Simulation summary

SevenNet-l3i5 (machine-learned potential) run on Hf₂Si (space group P6̄2m, no. 189), (101̄0)-oriented surface, 6.3 Å slab finished: surface energy per unit area = 1.72 J m⁻²
r²SCAN+rVV10+SOC run on Hf₂PdAu₃ (space group P4mm, no. 99), (1 1 0)-oriented surface, 7.4 Å slab (remark: doubtful: it includes the strain energy of another functional's geometry) finished: surface energy per unit area = 1.80 J m⁻²
r²SCAN+SOC run on monoclinic HfO2 (space group P21/c), (100) surface, 15.1 Å film (remark: doubtful: it includes the strain energy of another functional's geometry) finished: surface energy per unit area = 1.92 J m⁻²
PET-MAD-S 1.6 (machine-learned potential) run on orthorhombic AgInS₂, (1 0 0)-oriented surface, 7.0 Å slab finished: surface energy per unit area = 0.39 J m⁻²
PET-OMat-S (machine-learned potential) run on Mg₂NbIr (space group F4̄3m, no. 216), (1 1 0)-oriented surface, 18.0 Å slab finished: surface energy per unit area = 1.48 J m⁻²
SevenNet-l3i5 (machine-learned potential) run on Ti₆NO (space group P3̄1c, no. 163), (101̄1)-oriented surface, 8.0 Å slab finished: surface energy per unit area = 1.25 J m⁻²
DFT (r2SCAN) run on Hf₃Zr₂CN₄ (space group I4mm, no. 107), (1 1 0)-oriented surface, 9.1 Å slab finished: surface energy per unit area = 1.59 J m⁻²
DFT (PBEsol) run on ordered Cd₀.₅Hg₀.₅Te (space group P3m1, no. 156), (112̄0)-oriented surface, 6.9 Å slab finished: surface energy per unit area = 0.20 J m⁻²
AM05 run on CoNiCu₄ (space group P3m1, no. 156), (112̄0)-oriented surface, 7.5 Å slab (remark: doubtful: it includes the strain energy of another functional's geometry) finished: surface energy per unit area = 2.57 J m⁻²
PET-MAD-S 1.6 (machine-learned potential) run on beta-AgGaO₂, (0 1 0)-oriented surface, 3.5 Å slab finished: surface energy per unit area = 1.06 J m⁻²
PET-MAD-S 1.6 (machine-learned potential) run on Ba₅AuAg₄ (space group P4/mmm, no. 123), (1 1 0)-oriented surface, 8.5 Å slab finished: surface energy per unit area = 0.49 J m⁻²
SG4 run on NH₄At (space group P4̄3m, no. 215), (1 1 0)-oriented surface, 15.4 Å slab (remark: doubtful: it includes the strain energy of another functional's geometry) finished: surface energy per unit area = 0.12 J m⁻²